Simulation summary

Calculations on a (12-1)-oriented Hf2Zr2Os2PdPtSb4 surface (No. 5) with DFT (r2SCAN) (remark: may be polar) yield a surface energy per unit area of 1.71 J m⁻².

With DFT (r2SCAN), we obtain for a (201)-oriented AuZn2 surface (No. 62) a surface energy per unit area of 0.79 J m⁻².

With DFT (r2SCAN), we obtain for a (30-32)-oriented Sc2TaB6 surface (No. 191) a surface energy per unit area of 3.14 J m⁻².

Calculations on the (010) surface of HfTa2Sb (Cmcm) with DFT-PBEsol yield a surface energy per unit area of 1.26 J m⁻².

Calculations on a (001)-oriented CsKAl2O4 surface (No. 61) with r2SCAN+rVV10 yield a surface energy per unit area of 1.25 J m⁻².

With DFT (r2SCAN), we obtain for a (011)-oriented Fr2Si4O9 surface (No. 2) a surface energy per unit area of 0.33 J m⁻².

With DFT (r2SCAN), we obtain for a (101)-oriented KInSb4 surface (No. 62) (remark: perhaps lowered by a distortion) a surface energy per unit area of 0.45 J m⁻².

Calculations on a (10-1)-oriented Cs3TaSb8 surface (No. 5) with r2SCAN+rVV10 yield a surface energy per unit area of 0.18 J m⁻².

Calculations on a (10-14)-oriented NiSnO3 surface (No. 148) with r2SCAN+U yield a surface energy per unit area of 1.26 J m⁻².

With r2SCAN+D4, we obtain for the (10-3) surface of ZrTe2S (P21/m) a surface energy per unit area of 0.18 J m⁻².

Calculations on a (100)-oriented Ge4SiS6 surface (No. 9) with r2SCAN+rVV10 yield a surface energy per unit area of 0.15 J m⁻².

With DFT (r2SCAN), we obtain for the (221) face of sinoite (Si2ON2) (remark: may be polar) a surface energy per unit area of 2.62 J m⁻².

Calculations on a (10-13)-oriented HfTaP2 surface (No. 194) with DFT (r2SCAN) yield a surface energy per unit area of 0.97 J m⁻².

With r2SCAN+rVV10, we obtain for a (0001)-oriented Li2CdTe2 surface (No. 156) (remark: may be polar) a surface energy per unit area of 0.46 J m⁻².

With r2SCAN+rVV10, we obtain for the (001) surface of Cs2KSbF6 (I4/m) a surface energy per unit area of 0.14 J m⁻².

Calculations on the (20-1) surface of ZnAlNOF6 (C2/m) with r2SCAN+rVV10 yield a surface energy per unit area of 0.53 J m⁻².

Calculations on a (11-24)-oriented HfZrBe4 surface (No. 191) with DFT-PBEsol yield a surface energy per unit area of 2.35 J m⁻².

With DFT (r2SCAN), we obtain for a (211)-oriented RhGa5 surface (No. 140) a surface energy per unit area of 0.94 J m⁻².

With r2SCAN+rVV10, we obtain for a (100)-oriented La3RuN5 surface (No. 140) a surface energy per unit area of 1.27 J m⁻².

With DFT (r2SCAN), we obtain for the (001) surface of Ru5Si3 (P4/mmm) a surface energy per unit area of 2.38 J m⁻².

With DFT (r2SCAN), we obtain for a (10-10)-oriented Ta4WGa3C surface (No. 182) a surface energy per unit area of 2.35 J m⁻².

With r2SCAN+D4, we obtain for the (001) surface of BiAsO3 (P21) a surface energy per unit area of 0.25 J m⁻².

Calculations on the (100) surface of NaSbSeS (Cc) with r2SCAN+rVV10 yield a surface energy per unit area of 0.24 J m⁻².

Calculations on a (001)-oriented Sr3ON4 surface (No. 139) with r2SCAN+rVV10 yield a surface energy per unit area of 0.61 J m⁻².

With DFT (r2SCAN), we obtain for the (001) surface of Li2In3Sn3 (I-4m2) a surface energy per unit area of 0.57 J m⁻².

With r2SCAN+rVV10, we obtain for a (11-1)-oriented Na2NbSe3 surface (No. 12) a surface energy per unit area of 0.48 J m⁻².

With r2SCAN+rVV10, we obtain for a (111)-oriented YC surface (No. 12) a surface energy per unit area of 1.06 J m⁻².

With DFT (r2SCAN), we obtain for a (010)-oriented Ra3Pd2S surface (No. 65) a surface energy per unit area of 0.26 J m⁻².

Calculations on a (101)-oriented Na2ZnF4 surface (No. 55) with DFT (r2SCAN) yield a surface energy per unit area of 0.52 J m⁻².

With DFT (r2SCAN), we obtain for a (101)-oriented KTlRe2O8 surface (No. 31) a surface energy per unit area of 0.17 J m⁻².

With r2SCAN+U, we obtain for a (20-1)-oriented Cu2Ta4O11 surface (No. 15) a surface energy per unit area of 1.18 J m⁻².

With DFT (r2SCAN), we obtain for the (001) surface of CoNiPtSi6 (Imm2) (no spin) a surface energy per unit area of 1.26 J m⁻².